Simulation summary

mBEEF predicts that Rb4IrO4 (C2/m, No. 12) (remark: doubtful: it includes the strain energy of another functional's geometry) has an E_f of -1.32 eV atom⁻¹.

DD-r2SCANH gives NaCaYF6 (P3, No. 143) a calculated minimum direct energy gap of 12.83 eV.

rVV10 predicts that r-BN (R3m, No. 160) (+4.5% shear deformation between [1-100] and [11-20]) (remark: doubtful) has a directionally averaged hole effective mass (harmonic mean) of 0.942 m_e.

GGA-PBEsol predicts that CuAu-ordered CuInS2 (P-4m2, No. 115) (uniaxial strain ε = +1% along [110]) has an elastic strain energy of 0.227 meV/atom and a tension-positive uniaxial stress of 0.474 GPa.